1. alpha-BaZr(PO4)2 (C2/m): HSE06 hybrid DFT calculated bandgap 6.16 eV
2. cubic perovskite TlGeBr3: HSEsol calculated bandgap 0.55 eV
3. monoclinic Li2Mn3O6 (No. 12): r2SCAN meta-GGA calculated smallest direct gap 1.17 eV
4. rhombohedral BiSbTe3 (No. 160): r²SCAN+D4 ΔEf -0.20 eV/atom
5. orthorhombic CsCuNpS3 (No. 63): r2SCAN meta-GGA calculated density 5.51 g cm⁻³, cohesive energy of the solid 4.53 eV/atom
6. tetragonal K2ReI2Cl4 (No. 139): r²SCAN+rVV10 calculated density 3.99 g cm⁻³, cohesive energy of the solid 3.32 eV/atom
7. beta-Li2BeSiO4: DD-r²SCANH bandgap difference (lowest direct − fundamental, DD-r2SCANH) 0.29 eV
8. EuGaBS4 (Ama2): r2SCAN meta-GGA calculated density 4.07 g cm⁻³, decomposition energy (negative if stable) 25 meV/atom, cohesive energy of the solid 4.47 eV/atom
9. cubic K2TcCl6 (No. 225), kelvin: 600: PBEsol+DMFT on the frontier bands at 600 K, paramagnetic calculated electronic gap of the paramagnetic phase from dynamical mean-field theory applied to the frontier bands 4.6 eV, long-time local moment mz (frontier-band DMFT, PM phase) 3 Bohr magnetons, instantaneous on-site magnetic moment along a single axis from dynamical mean-field theory applied to the frontier bands 3 Bohr magnetons
10. Bi2ZnTiO6 (P1): r²SCAN+rVV10 calculated smallest direct gap 3.00 eV
11. cubic LiMnF3 (No. 221): r2SCAN meta-GGA atomic volume 9.4 Å³/atom
12. Cs2KBiF6 (Fm-3m): HSE06 hybrid DFT calculated smallest direct gap 6.51 eV
13. Gd2MoO4N (P-1): DFT (PBE) calculated smallest direct gap 1.59 eV
14. monoclinic Zr2CrCd3 (No. 7): DFT (PBE) atomic volume 21.5 Å³/atom
15. Li9V15O32 (P-1): r²SCAN+U (remark: the magnetic order is undecided) magnetization M 0.21 Bohr magnetons per atom
16. rhombohedral LaYO3 (No. 148): HSE06 hybrid DFT calculated smallest direct gap 5.88 eV